Simulation summary

formula  symmetry  theory  remark  result
Lu4S4TeSe  C2/m, No. 12  MACE-MPA-0+D3(BJ) (machine-learned potential)  -  Hill shear modulus 30.99 GPa; modulus of elasticity (Hill average) 76.54 GPa; largest normal-mode wavenumber at the simulation cell's Brillouin-zone center 321.6 cm-1; ν_H 0.235; polycrystalline longitudinal elastic wave velocity v_l 3.638 km/s; shear sound speed (polycrystalline) 2.142 km/s
Ti6TaSiC4  P-6m2, No. 187  r²SCAN  -  electronic density of states near the Fermi level (within about 0.4 eV) 0.442 states/eV per atom
ScIn4N5  I-4m2, No. 119  PET-OMat-S+D3(BJ) (machine-learned potential)  without LO-TO splitting  highest Γ-point phonon frequency 604 cm-1
MgAl2Te4  P4/nbm  r²SCAN  -  crystal density 4.606 g/cm³; average nearest-neighbor distance ⟨d_NN⟩ 2.721 Å; cell parameter a 7.938 Å; cell length c 6.735 Å; average nearest-neighbor distance at the 8-coordinate Mg site 3.344 Å